crystal & case & functional & result \\
\hline
zinc-blende-type AlN alloyed with Zn and Ti at cation fractions of 8.33% and 8.33%, respectively & stress-free, one quasi-random Al40Zn4Ti4N48 cell & r²SCAN+rVV10 & average QTAIM atomic charge of Al 2.49 e; average QTAIM atomic charge of Ti 2.03 e; average QTAIM atomic charge of Zn 1.07 e; average QTAIM atomic charge of N -2.33 e \\
Sc-doped layered hexagonal AlN (16.7% of cation sites, layers held flat) & clamped to the wurtzite phase's (0001) plane at +2% biaxial strain, one quasi-random Al40Sc8N48 cell & r²SCAN+rVV10 & average QTAIM atomic charge of Al 2.52 e; average QTAIM atomic charge of Sc 1.86 e; average QTAIM atomic charge of N -2.41 e \\
wurtzite AlN with Mg on 12.5% of the cation sites and Hf on 12.5% of the cation sites & stress-free, one quasi-random Al36Mg6Hf6N48 cell & r²SCAN+rVV10 & average QTAIM atomic charge of Al 2.50 e; average QTAIM atomic charge of Hf 2.33 e; average QTAIM atomic charge of Mg 1.70 e; average QTAIM atomic charge of N -2.37 e \\
wurtzite-type Al$_{0.67}$Sc$_{0.33}$N with lanthanum substituted on 8.33% of the cation sites & (0001) film at -3% biaxial strain, one quasi-random Al28Sc16La4N48 cell & r²SCAN+rVV10 & average QTAIM atomic charge of Al 2.49 e; average QTAIM atomic charge of Sc 1.86 e; average QTAIM atomic charge of La 1.78 e; average QTAIM atomic charge of N -2.22 e \\
wurtzite-type AlN with yttrium substituted on 8.33% of the cation sites & (0001) film at -2% biaxial strain, one quasi-random Al44Y4N48 cell & r²SCAN+rVV10 & average QTAIM atomic charge of Al 2.50 e; average QTAIM atomic charge of Y 1.96 e; average QTAIM atomic charge of N -2.45 e \\
ZB Al$_{0.83}$Sc$_{0.17}$N containing 2.08% gadolinium (cation basis) & stress-free, one quasi-random Al39Sc8GdN48 cell & r²SCAN+rVV10 & average QTAIM atomic charge of Al 2.49 e; average QTAIM atomic charge of Sc 1.86 e; average QTAIM atomic charge of Gd 1.82 e; average QTAIM atomic charge of N -2.37 e \\
wurtzite-type AlN with lutetium substituted on 8.33% of the cation sites & (0001) film at -2% biaxial strain, one quasi-random Al44Lu4N48 cell & r²SCAN+rVV10 & average QTAIM atomic charge of Al 2.50 e; average QTAIM atomic charge of Lu 1.91 e; average QTAIM atomic charge of N -2.45 e \\
wurtzite-type AlN with boron substituted on 4.17% of the cation sites & (0001) film at -1% biaxial strain, one quasi-random Al46B2N48 cell & r²SCAN+rVV10 & average QTAIM atomic charge of Al 2.50 e; average QTAIM atomic charge of B 2.20 e; average QTAIM atomic charge of N -2.49 e \\
layered hexagonal (held flat) Al0.83Sc0.17N with Y on 2.08% of the cation sites & stress-free, one quasi-random Al39Sc8YN48 cell & r²SCAN+rVV10 & average QTAIM atomic charge of Al 2.52 e; average QTAIM atomic charge of Y 1.95 e; average QTAIM atomic charge of Sc 1.88 e; average QTAIM atomic charge of N -2.40 e \\
polar orthorhombic HfO$_{2}$ (space group 29) with cation-site Al at 6.25% and compensating O vacancies on 1.56% of the O sublattice & clamped to the polar phase's (001) plane at 0% biaxial strain, in its own lowest orientation, one quasi-random Hf30Al2O63 cell & r²SCAN+rVV10 & average QTAIM atomic charge of Al 2.59 e; average QTAIM atomic charge of Hf 2.73 e; average QTAIM atomic charge of O -1.38 e \\
Zn-substituted wurtzite Al$_{0.75}$Sc$_{0.25}$N, 6.25% on cation sites, with 2.08% of N sites vacant to compensate & stress-free, one quasi-random Al33Sc12Zn3N47 cell & r²SCAN+rVV10 & average QTAIM atomic charge of Al 2.49 e; average QTAIM atomic charge of Sc 1.89 e; average QTAIM atomic charge of Zn 1.03 e; average QTAIM atomic charge of N -2.30 e \\
Gd-doped layered hexagonal AlN (8.33% of cation sites, layers held flat) & clamped to the wurtzite phase's (0001) plane at +3% biaxial strain, one quasi-random Al44Gd4N48 cell & r²SCAN+rVV10 & average QTAIM atomic charge of Al 2.52 e; average QTAIM atomic charge of Gd 1.84 e; average QTAIM atomic charge of N -2.46 e \\